Calculated properties

## Pt3Al [P-6m2]
r²SCAN results
phonon contribution to the basal-plane electrical resistivity at 300 K: 4.969 μΩ cm
ρ_ph(300 K) along c: 12.38 μΩ cm
electron-phonon mass enhancement parameter λ: 0.240
average distance an electron travels between collisions at 300 K: 15.24 nm

## tetragonal Hf4AuGa [I422, tetragonal]
GGA-PBEsol results
remark: doubtful
phonon contribution to the basal-plane electrical resistivity at 300 K: 185.7 μΩ cm
ρ_ph(300 K) along c: 53.17 μΩ cm
electron-phonon mass enhancement parameter λ: 0.969
average distance an electron travels between collisions at 300 K: 1.389 nm

## hexagonal Ti3AlN2 [P63/mmc, hexagonal]
r²SCAN results
phonon contribution to the basal-plane electrical resistivity at 300 K: 67.23 μΩ cm
ρ_ph(300 K) along c: 77.06 μΩ cm
electron-phonon mass enhancement parameter λ: 0.566
average distance an electron travels between collisions at 300 K: 3.419 nm

## Ti3MoCu2 [P-3m1]
r²SCAN results
phonon contribution to the basal-plane electrical resistivity at 300 K: 43.32 μΩ cm
ρ_ph(300 K) along c: 44.61 μΩ cm
electron-phonon mass enhancement parameter λ: 0.525
average distance an electron travels between collisions at 300 K: 2.548 nm

## rhombohedral Pd2In [R3m, rhombohedral]
r²SCAN results
phonon contribution to the basal-plane electrical resistivity at 300 K: 9.264 μΩ cm
ρ_ph(300 K) along c: 10.83 μΩ cm
electron-phonon mass enhancement parameter λ: 0.311
average distance an electron travels between collisions at 300 K: 12.07 nm

## hexagonal titanium monoarsenide [P63/mmc, hexagonal], at 7.5 GPa
r²SCAN results
phonon contribution to the basal-plane electrical resistivity at 300 K: 27.48 μΩ cm
ρ_ph(300 K) along c: 36.01 μΩ cm
electron-phonon mass enhancement parameter λ: 0.171
average distance an electron travels between collisions at 300 K: 8.201 nm

## trigonal Sc2CdGa3 [P3m1, trigonal]
r²SCAN results
phonon contribution to the basal-plane electrical resistivity at 300 K: 38.03 μΩ cm
ρ_ph(300 K) along c: 154.1 μΩ cm
electron-phonon mass enhancement parameter λ: 0.480
average distance an electron travels between collisions at 300 K: 4.465 nm

## tetragonal VRu [P4/nmm, tetragonal]
GGA-PBEsol results
phonon contribution to the basal-plane electrical resistivity at 300 K: 24.97 μΩ cm
ρ_ph(300 K) along c: 45.03 μΩ cm
electron-phonon mass enhancement parameter λ: 0.919
average distance an electron travels between collisions at 300 K: 3.522 nm

## CaZn2GaSi [I-4m2]
r²SCAN results
phonon contribution to the basal-plane electrical resistivity at 300 K: 11.17 μΩ cm
ρ_ph(300 K) along c: 83.11 μΩ cm
electron-phonon mass enhancement parameter λ: 0.403
average distance an electron travels between collisions at 300 K: 11.18 nm

## hexagonal VWGe [P-62m, hexagonal]
r²SCAN results
remark: doubtful
phonon contribution to the basal-plane electrical resistivity at 300 K: 278.0 μΩ cm
ρ_ph(300 K) along c: 119.3 μΩ cm
electron-phonon mass enhancement parameter λ: 0.867
average distance an electron travels between collisions at 300 K: 1.356 nm

## YLaRu2Sn2 [P4mm], on the lattice of CaLaRu2Sn2
GGA-PBEsol results
phonon contribution to the basal-plane electrical resistivity at 300 K: 60.48 μΩ cm
ρ_ph(300 K) along c: 72.15 μΩ cm
electron-phonon mass enhancement parameter λ: 0.382
average distance an electron travels between collisions at 300 K: 3.823 nm

## tetragonal ordered PdGe0.2Si0.8 [P4/mmm, tetragonal], on the lattice of Ru5GeSi4
GGA-PBEsol results
phonon contribution to the basal-plane electrical resistivity at 300 K: 10.63 μΩ cm
ρ_ph(300 K) along c: 14.73 μΩ cm
electron-phonon mass enhancement parameter λ: 0.442
average distance an electron travels between collisions at 300 K: 8.762 nm

## tetragonal SrAgIrGe2 [I-4m2, tetragonal]
r²SCAN results
phonon contribution to the basal-plane electrical resistivity at 300 K: 27.34 μΩ cm
ρ_ph(300 K) along c: 27.75 μΩ cm
electron-phonon mass enhancement parameter λ: 0.494
average distance an electron travels between collisions at 300 K: 5.622 nm

## tetragonal AlZr [P4/nmm, tetragonal]
r²SCAN results
phonon contribution to the basal-plane electrical resistivity at 300 K: 24.97 μΩ cm
ρ_ph(300 K) along c: 70.33 μΩ cm
electron-phonon mass enhancement parameter λ: 0.763
average distance an electron travels between collisions at 300 K: 3.545 nm
experiment: AlZr (Cmcm): resistivity = 105 μΩ cm (293 K)

## rhombohedral MgLaCuAu [R3m, rhombohedral]
r²SCAN results
phonon contribution to the basal-plane electrical resistivity at 300 K: 20.21 μΩ cm
ρ_ph(300 K) along c: 54.14 μΩ cm
electron-phonon mass enhancement parameter λ: 0.514
average distance an electron travels between collisions at 300 K: 5.208 nm

## tetragonal BaRhIrSn2 [I-4m2, tetragonal]
r²SCAN results
phonon contribution to the basal-plane electrical resistivity at 300 K: 37.63 μΩ cm
ρ_ph(300 K) along c: 15.74 μΩ cm
electron-phonon mass enhancement parameter λ: 0.251
average distance an electron travels between collisions at 300 K: 11.50 nm

## Mo2Al3 [P4/m]
r²SCAN results
phonon contribution to the basal-plane electrical resistivity at 300 K: 65.29 μΩ cm
ρ_ph(300 K) along c: 22.31 μΩ cm
electron-phonon mass enhancement parameter λ: 0.541
average distance an electron travels between collisions at 300 K: 5.123 nm

## tetragonal LaTiCu2Ga [I-4m2, tetragonal]
GGA-PBEsol results
remark: doubtful
phonon contribution to the basal-plane electrical resistivity at 300 K: 83.15 μΩ cm
ρ_ph(300 K) along c: 97.56 μΩ cm
electron-phonon mass enhancement parameter λ: 0.324
average distance an electron travels between collisions at 300 K: 2.985 nm

## trigonal RhAg [P-3m1, trigonal], on the lattice of RhPd
r²SCAN results
phonon contribution to the basal-plane electrical resistivity at 300 K: 8.169 μΩ cm
ρ_ph(300 K) along c: 9.863 μΩ cm
electron-phonon mass enhancement parameter λ: 0.234
average distance an electron travels between collisions at 300 K: 10.45 nm

## tetragonal CaMgAu2Si [I-4m2, tetragonal], on the lattice of CaMgAu2Al
GGA-PBEsol results
phonon contribution to the basal-plane electrical resistivity at 300 K: 28.95 μΩ cm
ρ_ph(300 K) along c: 31.69 μΩ cm
electron-phonon mass enhancement parameter λ: 0.680
average distance an electron travels between collisions at 300 K: 4.359 nm

## tetragonal Mo4Al3 [I4/mmm, tetragonal]
r²SCAN results
phonon contribution to the basal-plane electrical resistivity at 300 K: 50.76 μΩ cm
ρ_ph(300 K) along c: 167.1 μΩ cm
electron-phonon mass enhancement parameter λ: 0.903
average distance an electron travels between collisions at 300 K: 3.806 nm

## Ti2RhPdGa2 [P-6m2]
r²SCAN results
phonon contribution to the basal-plane electrical resistivity at 300 K: 36.89 μΩ cm
ρ_ph(300 K) along c: 21.57 μΩ cm
electron-phonon mass enhancement parameter λ: 0.457
average distance an electron travels between collisions at 300 K: 4.812 nm

## trigonal ordered Ba0.5Sr0.5CuSi [P-3m1, trigonal]
r²SCAN results
phonon contribution to the basal-plane electrical resistivity at 300 K: 19.75 μΩ cm
ρ_ph(300 K) along c: 273.1 μΩ cm
electron-phonon mass enhancement parameter λ: 0.464
average distance an electron travels between collisions at 300 K: 4.937 nm

## hexagonal Ti6PdSb2 [P-62m, hexagonal]
r²SCAN results
phonon contribution to the basal-plane electrical resistivity at 300 K: 219.4 μΩ cm
ρ_ph(300 K) along c: 27.86 μΩ cm
electron-phonon mass enhancement parameter λ: 0.430
average distance an electron travels between collisions at 300 K: 2.741 nm